Computed values

* Ca3(PO4)2 [R-3m], self-trapped electron: DFT-r2SCAN EST 0.55 eV, energy level below the conduction band minimum 1.74 eV, lattice distortion energy 1.19 eV, hopping energy barrier E_hop 0.12 eV
* ordered ZnSe0.5S0.5 [R3m, #160], excess electron self-trapped as a small polaron: DFT-r2SCAN (remark: no self-trapped carrier was found) EST 0.00 eV
* W2MoSe2S4 [P-6m2, #187], excess electron self-trapped as a small polaron: r²SCAN+rVV10 (remark: no self-trapped carrier was found) EST 0.00 eV
* CsTmZnSe3 [Cmcm], self-trapped hole: r²SCAN+rVV10 (remark: no self-trapped carrier was found) EST 0.00 eV
* Ba2LaSbO6 [R-3, #148], excess electron self-trapped as a small polaron: DFT-r2SCAN EST 0.93 eV, energy level below the conduction band minimum 2.40 eV, lattice distortion energy 1.47 eV
* AgCuIn2S4 [I-42m, #121], excess electron self-trapped as a small polaron: DFT-r2SCAN (remark: no self-trapped carrier was found) EST 0.00 eV
* ordered MgTe0.5S0.5 [P3m1, #156], hole self-trapping: r²SCAN+rVV10 (remark: no self-trapped carrier was found) EST 0.00 eV
* C12H10MgO5S [C2/c], self-trapped electron: r²SCAN+rVV10 (remark: the carrier may be free) EST 0.25 eV, energy level below the conduction band minimum 0.72 eV, lattice distortion energy 0.47 eV
* ZnSe2O5 [Pbcn], self-trapped electron: DFT-r2SCAN EST 1.27 eV, energy level below the conduction band minimum 2.98 eV, lattice distortion energy 1.71 eV, hopping energy barrier E_hop 0.61 eV
* CaH2P2O7 [C2/c], self-trapped hole: DFT-r2SCAN EST 1.43 eV, height of the level above the top of the valence band 3.19 eV, lattice distortion energy 1.76 eV, hopping energy barrier E_hop 0.64 eV
* TiGeO4 [P2_1/c, #14], hole self-trapping: DFT-r2SCAN EST 0.10 eV, height of the level above the top of the valence band 0.72 eV, lattice distortion energy 0.62 eV
* ordered Sb2Se1.5S1.5 [Pmc2_1, #26], excess electron self-trapped as a small polaron: r²SCAN+rVV10 (remark: no self-trapped carrier was found) EST 0.00 eV